Simulation summary

We ran PBEsol on Pb$_3$SeO$_4$I$_2$ [#38] and found that its lowest q = 0 optical phonon frequency ν$_{opt}$ (minus sign if imaginary) is 29.97 cm-1, its relative permittivity ε$_r$ (electronic contribution, averaged over directions) is 7.465 and its direction-averaged n(0) is 2.732.
We ran r2SCAN on Mg$_3$SnTe$_4$ [#123] and found that its lowest q = 0 optical phonon frequency ν$_{opt}$ (minus sign if imaginary) is 40.71 cm-1.
We ran PBEsol on AlIn3N2PAs [P1] (-1% uniaxial strain along [001]) and found that its lowest q = 0 optical phonon frequency ν$_{opt}$ (minus sign if imaginary) is 75.10 cm-1.
We ran r2SCAN on SrMgPdGe$_2$ [#119] (shear strain of +1.5% between the [100] and [001] directions) and found that its lowest q = 0 optical phonon frequency ν$_{opt}$ (minus sign if imaginary) is 85.76 cm-1.
We ran PET-MAD-S 1.6 (machine-learned potential) on Ti$_3$Sn [#221] (+1% uniaxial deformation along [111], cell otherwise fixed) and found that its lowest q = 0 optical phonon frequency ν$_{opt}$ (minus sign if imaginary) is 168.3 cm-1.
When Al$_2$TeS$_4$ [#12] (at the lattice parameters of Ga$_2$TeS$_4$) is calculated with PET-MAD-S 1.6+D3(BJ) (machine-learned potential), the lowest q = 0 optical phonon frequency ν$_{opt}$ (minus sign if imaginary) is 47.01 cm-1.
When Ni2Ga2Al [P-3m1] (+0.5% biaxial strain in the (0001) plane) is calculated with PET-OMAD-S (machine-learned potential), the lowest q = 0 optical phonon frequency ν$_{opt}$ (minus sign if imaginary) is 139.5 cm-1.
We ran PBEsol on BaPd4O8 [R-3m] and found that its lowest q = 0 optical phonon frequency ν$_{opt}$ (minus sign if imaginary) is -143.8 cm-1.
When AgCuIn$_2$Te$_4$ [#121] (biaxially strained by +2% in the (001) plane) is calculated with PBEsol, the lowest q = 0 optical phonon frequency ν$_{opt}$ (minus sign if imaginary) is 37.59 cm-1.
We ran MACE-MPA-0 (machine-learned potential) on ordered Cd$_{0.375}$Mg$_{0.625}$S$_{0.75}$Se$_{0.25}$ [#156] and found that its lowest q = 0 optical phonon frequency ν$_{opt}$ (minus sign if imaginary) is 20.89 cm-1.
When ZrZnAl$_2$ [#123] (P = 1.5 GPa) is calculated with SevenNet-0 (machine-learned potential), the lowest q = 0 optical phonon frequency ν$_{opt}$ (minus sign if imaginary) is 100.9 cm-1.
We ran r2SCAN on GaBAs2 [R3m] (at 7.5 GPa) and found that its lowest q = 0 optical phonon frequency ν$_{opt}$ (minus sign if imaginary) is 82.26 cm-1.